Simulation summary

amorphous InGaZnO4 (cooled at 3 K/ps), O atom (bonded to 3 In and 1 Zn; 2.66 Å from the defect) at an O vacancy holding one H (charge +1; as H on metal; the missing O was bonded to 2 Ga and 1 Zn; nearest metals Ga at 1.8 Å, Ga at 2.0 Å, Zn at 2.7 Å, Zn at 2.9 Å and Zn at 3.2 Å) by HSE06 on r²SCAN geometries (remark: such values missed their lab check; a learned potential made the glass) → oxygen-17 quadrupolar coupling C_Q -1.57 MHz